Simulation summary

amorphous In-Ga mixed oxide with a molar In-to-Ga ratio of 1:5, Ga atom (neighbours O at 1.81, 1.88 and 2.00 Å; nearest metal Ga at 2.81 Å; 3.19 Å from the defect) with the most spin in its sphere at an O vacancy holding one H (charge 0; as H on metal; the missing O was bonded to 3 Ga; nearest metals Ga at 2.1 Å, Ga at 2.3 Å, Ga at 2.5 Å, Ga at 3.2 Å and In at 3.4 Å) | LAK on r²SCAN geometries (remark: not checked against measurements; a learned potential made the glass; the isotropic part lacks core polarization; this form is never the stable one in HSE06) | isotropic component of the ⁶⁹Ga hyperfine coupling tensor 2766 MHz | principal ⁶⁹Ga hyperfine coupling constant of smallest magnitude 2691 MHz | intermediate-magnitude principal value of the ⁶⁹Ga hyperfine tensor 2694 MHz | ⁶⁹Ga hyperfine tensor eigenvalue of greatest magnitude 2912 MHz
InGaZnO4 quenched into the amorphous state at 3 K ps⁻¹, Ga atom (neighbours O at 1.81, 1.93, 1.99 and 2.32 Å; H at 1.68 Å; nearest metal Zn at 3.10 Å; 1.68 Å from the defect) at an O vacancy holding one H (charge 0; as H on metal; the missing O was bonded to 3 Ga; nearest metals Ga at 1.7 Å, Ga at 1.9 Å, Ga at 2.2 Å, Ga at 3.0 Å and Zn at 3.4 Å) | HSE06 on r²SCAN geometries (remark: not checked against measurements; a learned potential made the glass; this method's Ga and In couplings were 30 to 70% too small in two measured radicals; the isotropic part lacks core polarization; this form is never the stable one in HSE06) | isotropic component of the ⁶⁹Ga hyperfine coupling tensor 481 MHz | principal ⁶⁹Ga hyperfine coupling constant of smallest magnitude 452 MHz | intermediate-magnitude principal value of the ⁶⁹Ga hyperfine tensor 452 MHz | ⁶⁹Ga hyperfine tensor eigenvalue of greatest magnitude 539 MHz
amorphous Ga-Zn oxide (Ga:Zn = 1:2), Ga atom (neighbours O at 1.81, 1.82, 1.89 and 1.94 Å; nearest metal Zn at 2.86 Å; 3.39 Å from the defect) at an O vacancy holding one H (charge 0; as H on metal; the missing O was bonded to 2 Ga and 1 Zn; nearest metals Zn at 1.6 Å, Ga at 2.0 Å, Ga at 2.6 Å, Ga at 3.2 Å and Zn at 3.2 Å) | LAK on r²SCAN geometries (remark: not checked against measurements; a learned potential made the glass; it may ionize in a larger cell; the isotropic part lacks core polarization; this form is never the stable one in HSE06) | isotropic component of the ⁶⁹Ga hyperfine coupling tensor 62.7 MHz | principal ⁶⁹Ga hyperfine coupling constant of smallest magnitude 59.7 MHz | intermediate-magnitude principal value of the ⁶⁹Ga hyperfine tensor 60.2 MHz | ⁶⁹Ga hyperfine tensor eigenvalue of greatest magnitude 68.2 MHz